First-principles data

amorphous InGaZnO₄ (a-InGaZnO₄), In atom (bonded to 5 O; to 6 O without the defect; 2.37 Å from the defect) at an O vacancy (charge +2; the missing O was bonded to 2 In and 2 Zn; nearest metals Zn at 2.2 Å, In at 2.3 Å, In at 2.4 Å, Zn at 2.5 Å and Zn at 3.4 Å) by r²SCAN (remark: not checked against measurements; a learned potential made the glass; without the cell's charged background, about 0.2 eV higher per unit of positive charge; with the core hole its sign may differ) => initial-state In 1s binding-energy shift (relative to its element's mean in the defect-free film) -0.04 eV, initial-state In 1s binding-energy shift (relative to the same atom without the defect) 0.54 eV